{"formula": "TiAg2Au", "sg": "Fmmm", "xc": "HSE03", "remark": "doubtful", "highest zone-centre vibration of the computed cell [cm⁻¹]": 207.3}
{"formula": "monoclinic Al1 Bi1 Te1 Zn1", "sg": "Cm, no. 8", "xc": "r²SCAN", "highest zone-centre vibration of the computed cell [cm⁻¹]": 303.4}
{"formula": "orthorhombic Mg1 O4 Y2", "sg": "Cmcm, no. 63", "xc": "PBEsol", "highest zone-centre vibration of the computed cell [cm⁻¹]": 577.9}
{"formula": "tetragonal H1 I2 K1", "sg": "I4/mcm, no. 140", "xc": "PBEsol", "highest zone-centre vibration of the computed cell [cm⁻¹]": 895.8}
{"formula": "orthorhombic Al2 As2 In1 Sb1", "sg": "Imm2, no. 44", "xc": "N12", "highest zone-centre vibration of the computed cell [cm⁻¹]": 352.3}
{"formula": "tetragonal F4 Rb2 V1", "sg": "I4/mmm, no. 139", "case": "+0.5% biaxial strain in the (001) plane", "xc": "r²SCAN", "highest zone-centre vibration of the computed cell [cm⁻¹]": 496.2, "largest spin moment on one atom [μB]": 2.415, "energy relative to the unstrained cell [meV/atom]": 0.333, "mean in-plane stress, positive in tension [GPa]": 0.610}
{"formula": "tetragonal O3 Pb1 Sr1", "sg": "I4/mcm, no. 140", "xc": "HSE06", "highest zone-centre vibration of the computed cell [cm⁻¹]": 680.3}
{"formula": "Cs2CdZn2O4", "sg": "C2/m", "xc": "HSE06", "highest zone-centre vibration of the computed cell [cm⁻¹]": 471.8}
{"formula": "monoclinic As1 Cu1 Ge2 Sb2", "sg": "Cm, no. 8", "xc": "PET-OMat-S (machine-learned potential)", "highest zone-centre vibration of the computed cell [cm⁻¹]": 238.5, "energy of mixing from CuGe2As3 and CuGe2Sb3 in the Imm2 structure [meV/atom]": -2.569}
{"formula": "rhombohedral Pt3 S8", "sg": "R-3, no. 148", "xc": "MACE-MPA-0 (machine-learned potential)", "remark": "doubtful: it relaxed to a cell whose proportions differ from the given one's by over 8%", "highest zone-centre vibration of the computed cell [cm⁻¹]": 457.6}
{"formula": "tetragonal Cs2 F5 Ni1", "sg": "P4/mmm, no. 123", "case": "-3.6% uniaxial strain along [001]", "xc": "HSE06", "highest zone-centre vibration of the computed cell [cm⁻¹]": 573.5, "largest spin moment on one atom [μB]": 0.871, "energy relative to the unstrained cell [meV/atom]": 5.554, "uniaxial stress, positive in tension [GPa]": -2.396}
{"formula": "monoclinic ordered CsSnBr0.25Cl2.75", "sg": "Pm, no. 6", "xc": "HSE06", "highest zone-centre vibration of the computed cell [cm⁻¹]": 278.0}